CH3CH2OH* + Br* → CH3CH2O* + HBr* step on the (110) surface of Mo by rev-vdW-DF2 → O-H bond length in the transition state (breaking bond) 2.27 Å, H-Br bond length in the transition state (forming bond) 1.50 Å, modulus of the imaginary harmonic frequency of the transition structure on a rigid slab 94 cm-1, net Bader charge of the adsorbate at the transition state -0.70 e, ZPE correction to the forward barrier -0.17 eV
*H2O → *OH + *H on Ru(10-15) predosed with oxygen to 8.9 atoms nm⁻², lateral cell area: 1.35 nm² by rev-vdW-DF2 (remark: the layer rearranges into a higher form than its reference, and a lower one may exist; the search may have missed a lower arrangement of the layer) → O-H bond length in the transition state (breaking bond) 1.53 Å, modulus of the imaginary harmonic frequency of the transition structure on a rigid slab 935 cm-1, net Bader charge of the adsorbate at the transition state -0.31 e, ZPE correction to the forward barrier -0.23 eV
OH(a) → H(a) + O(a) on the (111) face of rhodium precovered with oxygen at 9.9 atoms/nm², lateral cell area: 1.01 nm² by rev-vdW-DF2 (remark: the layer rearranges into a higher form than its reference, and a lower one may exist; the search may have missed a lower arrangement of the layer) → O-H bond length in the transition state (breaking bond) 1.41 Å, modulus of the imaginary harmonic frequency of the transition structure on a rigid slab 1270 cm-1, net Bader charge of the adsorbate at the transition state -0.50 e, ZPE correction to the forward barrier -0.19 eV